Computed values

According to MACE-MPA-0 (machine-learned potential), the Co<sub>4</sub>Zn(110) surface (space group I4/m) (3.9 Å thick) has a surface energy of 2.41 J/m^2.

According to HISS, the (010) surface of Pt5NiGeSi2 (space group Amm2) (5.8 Å film) (remark: doubtful: it includes the strain energy of another functional's geometry) has a surface energy of 1.89 J/m^2.

According to PBEsol+D3(BJ), the Li<sub>2</sub>ZnSi(110) surface (space group F-43m) (8.5 Å thick) (remark: doubtful: it includes the strain energy of another functional's geometry) has a surface energy of 1.28 J/m^2.

According to r2SCAN meta-GGA, the VCoNi<sub>2</sub>Si<sub>5</sub>(100) surface (space group Imm2) (5.7 Å thick) has a surface energy of 1.90 J/m^2.

At the DFT (PBEsol) level, the CdZn<sub>4</sub>Te<sub>5</sub>(010) surface (space group Cm) (8.7 Å thick) shows a surface energy of 0.30 J/m^2.

According to r2SCAN meta-GGA, the Ba<sub>2</sub>NiF<sub>6</sub>(0001) surface (space group P-3m1) (9.0 Å thick) has a surface energy of 0.47 J/m^2.

According to PET-OMAD-S (machine-learned potential), the ZrPtCuAl(110) surface (space group F-43m) (8.9 Å thick) has a surface energy of 1.55 J/m^2.

According to HSE06 hybrid DFT, the SrNi<sub>4</sub>P<sub>2</sub>(100) surface (space group Cmmm) (9.7 Å thick) (remark: doubtful: it includes the strain energy of another functional's geometry) has a surface energy of 1.37 J/m^2.

At the MS1 level, the Zr<sub>2</sub>AuGe<sub>2</sub>(100) surface (space group P4/mbm) (13.6 Å thick) (remark: doubtful: it includes the strain energy of another functional's geometry) shows a surface energy of 1.63 J/m^2.

According to r2SCAN meta-GGA, the TaMn<sub>2</sub>Co<sub>3</sub>(010) surface (space group Cmmm) (6.2 Å thick) (remark: doubtful) has a surface energy of 2.77 J/m^2.

According to vdW-DF3-opt1, the (110) surface of Sc5Si2Te2 (space group Cmce) (12.9 Å film) (remark: doubtful: it includes the strain energy of another functional's geometry) has a surface energy of 1.48 J/m^2.

At the HSE06 hybrid DFT level, the (100) surface of MgTe (space group P42/mnm) (15.5 Å film) shows a surface energy of 0.24 J/m^2.